Computed values

HfTiN2 (I41/amd)
functional: r2SCAN
permittivity at 633 nm (ε1): -9.6
permittivity at 633 nm (ε2): 2.1